Calculated properties

r2SCAN with HSE06 band edges gives Au at an interstitial site in normal spinel MgAl2O4 (remark: a lower state may be missing; such peaks were too low in GaN) an emission peak energy for radiative hole capture in charge state -1 of 3.68 eV. r²SCAN gives crystalline InGaZnO4 (R3m) containing 4.9×10²⁰ cm⁻³ of substitutional Nb on 4% of the Ga positions (crystalline, separate Ga and Zn layers, periodic dopants (q = 0, site sym. m), undoped r2SCAN cell, w/o SOC) (remark: the same calculation in HSE06 missed its lab check) a computed doping-induced band gap change between the host-like band edges of 0.005 eV. PW6B95-D3(BJ)//ωB97X-D3(BJ) predicts that the reactant complex of the gas-phase addition MoO2(acac)2 + N2H4 → MoO(NH2NH)(acac)2(OH) (singlet; acac: acetylacetonate) (remark: not checked against measurements) has a ΔH_298 with respect to the isolated reactants of -32.5 kJ/mol. HSE06 at r2SCAN's lattice predicts that a complex of C replacing Al and La replacing Al in α-Al2O3 (#167) (charge -2, C1 symmetry, local vibrational mode: the 2nd highest of 2, mainly a stretch of O-C) (remark: its lab check passed, but had no case like this) has a ν_harm of 1008 cm^-1. HSE06 ΔSCF on r2SCAN+rVV10 geometries predicts that a surface O atom (bonded to H and Hf, and to Ti of the adsorbate; 0.1 Å above the adsorbate-free surface's top heavy atom) beside intact adsorbed TiF4 on hydroxylated m-HfO2(-111) slab with 2.3 singly coordinated and 2.3 bridge-bonded OH groups per nm² of surface (adsorbate coverage of 0.76 per nm²) (remark: its lab check passed, but had no case like this) has an O 1s core-level binding energy (CLBE, from the surface's pre-adsorption vacuum level, aligned to one measured peak) of 537.17 eV and a ΔBE(O 1s) vs. the substrate peak of 1.98 eV. r2SCAN+rVV10//rev-vdW-DF2 predicts that the reaction Al(N(CH3)2)(hfac)* → Al(N(CH3)2)* + hfac* on Al/Cu-terminated η2-CuAl(001) (axes b < c < a) (hfac: hexafluoroacetylacetonate) (remark: this method puts whole depositions too far uphill) has a reaction energy for separately adsorbed reactants and products of 1.10 eV. LAK on r2SCAN geometries predicts that a Zn atom (bonded to 4 O; 2.40 Å from the defect) at interstitial H (charge -1; as a hydroxyl; nearest metals Zn at 2.2 Å, Zn at 2.4 Å, In at 2.5 Å, Zn at 2.7 Å and In at 2.7 Å) in amorphous In-Ga-Zn-O (In:Ga:Zn = 5:1:6) (remark: such values missed their lab check; a learned potential made the glass; it may ionize in a larger cell; metals trap two of the electrons, and in HSE06 such forms are almost never as stable as charge +1) has a QCC C_Q for Zn-67 of -9.5 MHz. DD-r2SCAN predicts that a complex of B replacing Si and Mg replacing Si in 4H-SiC (both defects at cubic (k) sites of the Si sublattice, net magnetic moment 2 μB when the charge is +1 and 3 μB when it is 0) (remark: the spin is unsure; a lower electronic state was found; such values missed their lab check) has a vertical emission energy for radiative electron capture at charge state +1 of 2.43 eV and a vertical optical ionization energy, hole to the valence band, initial charge state +1 of 1.07 eV. r2SCAN ΔSCF gives a Ti atom (bonded to 3 O at 2.04 to 2.20 Å and 3 N at 2.07 to 2.14 Å; bonded to the added O; in the electrode's outer plane that the polarization points away from) at interstitial O (1.5 Å into the orthorhombic Hf0.5Zr0.5O2 from the electrode's outer plane that the polarization points away from) in a stack of TiN(111)/Hf0.5Zr0.5O2 (orthorhombic)/TiN(111) + 5.6 O/nm² (remark: atoms' shifts narrowly missed their lab check; one small model of the interface; the oxide has a head-to-head domain wall; includes a wider rearrangement of the stack; atoms move off their sites) a Ti 2p3/2 XPS peak position in binding energy (E_F = 0, calibrated to one measured peak) of 455.22 eV and a ΔE_B(Ti 2p) relative to the electrode-interior average without the defect of 0.07 eV. RPBE//rev-vdW-DF2 gives the reaction Si2H6* → SiH3SiH2* + H* on Ni/Si-terminated NiSi(111) precovered with 1.9 (Cp) per nm² (1.54 nm² cell) (remark: getting through the layer probably has a higher barrier) a reverse reaction barrier with respect to separately adsorbed products of 1.52 eV and a transition-state energy relative to the gas-phase reactant of 0.43 eV. r2SCAN (VASP) predicts that Al substituting for Au at the (111) coherent twin boundary in Au (#225) (remark: not checked against measurements) has an E_seg at the site nearest the fault plane, negative for binding of -0.016 eV. r²SCAN predicts that an In atom (bonded to 6 O; 2.92 Å from the defect) at interstitial H (charge -1; as a hydroxyl; nearest metals In at 2.5 Å, In at 2.6 Å, In at 2.7 Å, In at 2.8 Å and In at 2.9 Å) in amorphous In2O3 (a-In2O3) (remark: such values missed their lab check, which had only other elements; a learned potential made the glass; it may ionize in a larger cell; metals trap two of the electrons, and in HSE06 such forms are almost never as stable as charge +1; includes a lasting rearrangement of the glass) has a C_Q(¹¹⁵In) of -258 MHz and an electric-field-gradient (EFG) asymmetry η of 0.20. PBEsol on HSE06 geometries gives an O vacancy (charge +2; 2.6 Å into the amorphous Al2O3 from the interface; nearest its centre are O at 1.9 Å, Al at 2.0 Å and O at 2.3 Å) in a stack of amorphous Al2O3 on amorphous SiO2 (remark: atoms' shifts narrowly missed their lab check; one small model of the interface) a defect-induced ΔE_B(O 1s) (initial state, one atom 3.2 Å from the defect center, higher of 2 distinct values there) of 1.25 eV, an initial-state shift in the 1s binding energy of one oxygen atom caused by the defect centered 3.3 Å away of 0.97 eV, a defect-induced chemical shift of the aluminum 2p binding energy (initial state, one atom, lower-valued of 2 environments at 3.4 Å from the defect centre) of 0.78 eV, a defect-induced ΔE_B(Al 2p) (initial state, one atom 3.4 Å from the defect center, higher of 2 distinct values there) of 0.94 eV and an initial-state shift in the 1s binding energy of one oxygen atom caused by the defect centered 3.4 Å away of 0.65 eV. rev-vdW-DF2 gives splitting of chemisorbed CH3N(CH3)CH2CH2 into adsorbed CH3N(CH3)CHCH2 and a hydrogen adatom on Al-terminated Ni2Al3(10-11) (remark: this method missed its lab check; the barrier may be too low, as DFT didn't follow the whole path) an E_a from the adsorbed reactant of 1.32 eV. rev-vdW-DF2 predicts that the reaction 2 WOF4(g) + 3/4 Si2H6(g) → W(s) + WO2F2(g) + 3/2 SiF4(g) + 9/4 H2(g) (remark: this method missed its lab check, putting depositions too far uphill) has a ΔE_rxn (electronic) of -4.42 eV, a reaction Gibbs energy at 200 °C with all gaseous species at partial pressures of 1 bar of -5.43 eV, a reaction Gibbs energy at 300 °C with all gaseous species at partial pressures of 1 bar of -5.62 eV and a reaction Gibbs energy at 400 °C with all gaseous species at partial pressures of 1 bar of -5.82 eV. r²SCAN predicts that an O vacancy with added 2 H near the interface of SiO2 on the polar faces of 4H-SiC (d = 0.7 Å into a-SiO2 from interface 2, 4H-SiC(000-1) C face / a-SiO2) (remark: one site in one model; not checked against measurements) has a binding energy against dissociation into 2 free H atoms (positive = bound), with charge 0 conserved of 6.65 eV, a binding energy (positive if bound) relative to 2 free H atoms (Fermi level at the VBM of 4H-SiC) of 6.65 eV, a binding energy (positive if bound) relative to 2 free H atoms (Fermi level at mid-gap of 4H-SiC) of 6.65 eV and a binding energy (positive if bound) relative to 2 free H atoms (Fermi level at the CBM of 4H-SiC) of 6.65 eV. HSE06 on r2SCAN geometries gives an O atom (bonded to 2 In, 1 Ga and 1 Zn; 3.93 Å from the defect) at an O vacancy holding one H (charge -1; as H on metal; the missing O was bonded to 1 In and 2 Zn; nearest metals Zn at 1.6 Å, Zn at 1.8 Å, In at 1.8 Å, Zn at 2.8 Å and In at 2.9 Å) in amorphous In-Ga-Zn-O (In:Ga:Zn = 1:1:4) (remark: such values missed their lab check; a learned potential made the glass; metals trap two of the electrons, and in HSE06 such forms are almost never as stable as charge +1) an electric quadrupole coupling constant C_Q of the O-17 nucleus of -2.43 MHz. HSE06 gives Hf on Al's site near the interface of amorphous HfO2 on amorphous Al2O3 (1.1 Å into the amorphous Al2O3 from interface 1, at a site bonded to 5 O) (remark: one site in one model; a metastable level; not converged with the cell's size; this method missed its lab check) a Fermi level above the amorphous HfO2 VBM at which charge states 0 and -1 have equal formation energy of 4.54 eV, a trap depth below the conduction band of amorphous HfO2, 0/-1 transition of 1.01 eV, a Fermi level above the amorphous Al2O3 VBM at which charge states 0 and -1 have equal formation energy of 4.65 eV and a trap depth below the conduction band of amorphous Al2O3, 0/-1 transition of 0.78 eV. rev-vdW-DF2//r2SCAN+rVV10 gives the reaction O-H* + Sn(hmds)2 → O-Sn(hmds)* + SiMe3(NHSiMe3) (first ligand exchange; hmds = bis(trimethylsilyl)amido) on hydroxylated (110) face of rutile SnO2 with 4.7 terminal OH and 4.7 bridging OH per nm² (1.29 nm² surface cell) (remark: r2SCAN+rVV10 missed its lab check on barriers; other bonds change too; sensitive to the slab's thickness; the path ends above the lowest product, and the step's own rise may be far lower) a max(E_j − E_i) over all states i and later states j of the reaction path, including the desorbed state of 0.83 eV. r²SCAN predicts that a complex of a N self-interstitial and a N self-interstitial in w-AlN (charge -2, Cs symmetry, local vibrational mode: the 2nd highest of 2, an asymmetric N-N-Al stretch) has a ν_harm of 1034 cm^-1, a harmonic frequency with ¹⁵N substituted for ¹⁴N at both N atoms of the defect of 1017 cm^-1 and an ω_harm (¹⁴N → ¹⁵N at an N 1.54 Å from the defect N) of 1021 cm^-1. HSE06 ΔSCF predicts that an O atom (bonded to 1 Si at 1.62 Å and 2 Hf at 2.21 to 2.30 Å; 2.2 Å from the defect's centre; 5.3 Å into the amorphous HfSiO4 from the interface) at an O vacancy (charge 0; 5.7 Å into the amorphous HfSiO4 from the interface) in a stack of HfSiO4 on (001)-oriented Si (remark: atoms' shifts narrowly missed their lab check; one small model of the interface) has an O 1s BE shift (reference: mean peak position inside the amorphous HfSiO4, defect absent) of -0.57 eV. ωB97X-D3(BJ) predicts that the gas-phase oxidative addition Rh(Me-amd)(CO) + H2S → RhH(Me-amd)(SH)(CO) (Me-amd: N,N'-dimethylacetamidinate) has a Hirshfeld atomic charge on rhodium in reactant 1 of 0.21 e, a d(S–H) of the reacting bond in the second reactant of 1.34 angstrom, a Mayer bond order (MBO) of the reactive S–H bond in the second reactant of 0.99 and a Hirshfeld charge on S in the second reactant of -0.13 e. r²SCAN gives an O atom (bonded to 3 In and 1 Zn; 3.13 Å from the defect) at interstitial H (charge -1; as a hydroxyl; nearest metals In at 2.5 Å, In at 2.5 Å, Zn at 2.5 Å, In at 2.6 Å and In at 2.7 Å) in amorphous In-Ga-Zn-O (In:Ga:Zn = 5:1:3) (remark: such values missed their lab check; a learned potential made the glass; it may ionize in a larger cell; metals trap two of the electrons, and in HSE06 such forms are almost never as stable as charge +1; includes a lasting rearrangement of the glass) an electric quadrupole coupling constant C_Q of the O-17 nucleus of 1.91 MHz and an electric-field-gradient (EFG) asymmetry η of 0.81. r²SCAN predicts that interstitial F at the Ga core of the 90° Shockley partial in GaAs (F-43m) (Burgers vector 1/6⟨112⟩, line along ⟨110⟩, glide plane (111), core structure: glide set, with the double-period reconstruction, one defect per 16.0 Å of line) (remark: this method missed its lab check in Si; includes the potential of a charged line, which depends on the cell) has a binding energy to the dislocation (positive = attractive) for a mid-gap Fermi level, charge state +1 at the core and -1 in the bulk of 1.60 eV. ωB97M-V/SMD//B3LYP-D4 gives the aqueous cleavage of the Ge-Ge bond of GeH2(GeH3)-GeH3 (a cluster model of germanium) by HF (no further explicit waters, etchant at 1 mol/L, direct path with no adduct) (remark: this method missed its lab check; the change with temperature is unreliable; ωB97M-V's barriers for Ge and SiGe are far above those from measured etch rates) a largest free energy barrier at 80 °C measured from the reactants or any preceding minimum of 199.2 kJ/mol and a base-10 logarithm of the per-bond Eyring rate in s⁻¹ at 80 °C and an etchant concentration of 1 mol L⁻¹ of -16.6. r2SCAN+rVV10 on r2SCAN geometries gives a single Y atom inserted into an amorphous SiCN:H network with 21 at.% H (charge state +2, E_F at midgap, averaged over the lowest-energy site of each cell) (remark: not checked against measurements; the glass is a bond-switching model; the guest binds to a flaw of the glass in some cells; the glass settled further in some cells; charge or spin leaves the guest in some cells) a solution energy relative to bulk Y of -1.65 eV and a solution energy with a gas-phase Y atom as reference of -5.99 eV. optB88-vdW on rev-vdW-DF2 geometries predicts that an ordered monolayer of the thiol C12H26S (R-SH → RS* + ½ H2, R = dodecyl) on pristine (111) facet of Al (remark: this kind of calculation missed its lab check) has a grafting density giving the lowest per-molecule energy (of 3.63, 4.15 and 4.84) of 4.15 molecules/nm². rev-vdW-DF2 on r2SCAN+rVV10 geometries predicts that the reaction Ga-O + NH3 → Ga-NH2 + H-O of one molecule with one Ga-O bond in non-crystalline Ga2O3 (for one representative 1.88 Å Ga–O bond, attacked Ga coordinated by 4 O, leaving O by 3 Ga, at 123° and 136° to the breaking bond) (remark: not checked against measurements; a learned potential made the glass; other bonds change too; the search is unsure in glasses with a metal) has an energy of the unreacted molecule adjacent to the bond vs. the isolated molecule and guest-free glass of 0.83 eV. RPBE on r2SCAN geometries gives an extra Zn atom in amorphous Ru72B28 (relaxed from the largest voids, mean over sites) (remark: the same calculation in r2SCAN missed its lab check; a learned potential made the glass; some hops end in hardly any well; single hops understate the barrier to diffusion) a min E_m (single hop) of 1.36 eV. HSE06 gives an O vacancy near the HfO2/In-terminated InP(001) interface (1.2 Å into the amorphous HfO2 from interface 1, the upper cation-terminated (001) face of InP against HfO2, at a site bonded to 2 Hf + 1 In) (remark: one site in one model; this method missed its lab check) an a_iso (115In, atom with the most spin, q = +1) of 3914.0 MHz. PBEsol on HSE06 geometries predicts that a complex of Y replacing Zr and H at an interstitial site in HfZrO4 (#7) (polar orthorhombic phase, Hf and Zr in alternate (001) planes, charge +1, spin 1/2, about C1 symmetry, nucleus: H with 1 O at 0.97 Å, 1 Hf at 2.43 Å, 1 Zr at 2.43 Å and 1 Y at 2.74 Å, part of the defect, 2.96 Å from the atom with the most spin) (remark: a lower, rearranged state exists) has a ¹H Fermi contact coupling of -0.08 MHz, a T(¹H) (A∥ = A_iso + 2T) of 2.01 MHz and a net unpaired spin inside the atomic Voronoi polyhedron of -0.001 electrons. LAK on r2SCAN geometries predicts that a Zn atom (bonded to 4 O; 2.91 Å from the defect) at an O vacancy holding two H (charge 0; as two H on metals; the missing O was bonded to 2 In and 2 Zn; nearest metals Zn at 2.1 Å, Zn at 2.1 Å, In at 2.2 Å, In at 2.8 Å and Zn at 3.2 Å) in amorphous In-Zn oxide (In:Zn = 1:5) (remark: such values missed their lab check; a learned potential made the glass) has a QCC C_Q for Zn-67 of 15.3 MHz.